We ran HSE06 hybrid DFT on the (10-10) surface of NbMoSi [P-62m] (11.9 Å film) and found that its work function is 4.29 eV.
When YSi [P21/m] is calculated with r²SCAN+SOC, the volume is 21.7 Å³ per atom.
When La4RuIr [Cmmm] is calculated with HSE06 hybrid DFT, the calculated band gap is 0.00 eV.
When a cobalt-for-nickel substitution in BaNiO3 [P63mc] (1 of 6 replaced) is calculated with DFT (PBEsol), the net spin moment of the cell is 1 μB and the largest spin moment on one atom is 0.604 μB.
We ran MACE-MPA-0 (machine-learned potential) on an aluminum-for-tin substitution (site 1 of 3) in Sn3Si5 [Pm] (1 of 12 replaced) and found that its substitution energy is 0.09 eV.
When V4Ru3Co [P4/mmm] is calculated with DFT (PBEsol), the transverse speed of sound in a polycrystal is 2.995 km/s and the elastic Debye temperature is 429.9 K.
In experiments on undoped BaGe2 (orthorhombic, Pnma), the band gap is 1.0 eV. When a bismuth-for-germanium substitution (site 1 of 3) in BaGe2 [Pnma] (1 of 32 replaced) is calculated with SG4, the calculated widest gap near the Fermi level is 0.460 eV and the calculated gap between filled and empty levels is 0.000 eV.
When the (100) face of K2LiScCl6 [I4/m] (film thickness 3.4 Å) is calculated with r2SCAN meta-GGA, the ionization energy is 6.74 eV.